β-SiC, $\mathrm{Se_{C}}$ center, charge +2, no free-carrier scattering, 1e20 defects/cm³ / PBEsol (partly with r²SCAN force constants) + T-matrix and Boltzmann transport (remark: the same calculation in r2SCAN missed its lab check on dopants that give free carriers) / average inverse relaxation time for phonon-defect scattering at 2 THz (mass term only) 0.51 ns⁻¹ / average inverse relaxation time for phonon-defect scattering at 3 THz (mass term only) 3.6 ns⁻¹ / average inverse relaxation time for phonon-defect scattering at 4 THz (mass term only) 20 ns⁻¹ / average inverse relaxation time for phonon-defect scattering at 6 THz (mass term only) 260 ns⁻¹ / average inverse relaxation time for phonon-defect scattering at 8 THz (mass term only) 89 ns⁻¹ / average inverse relaxation time for phonon-defect scattering at 12 THz (mass term only) 70 ns⁻¹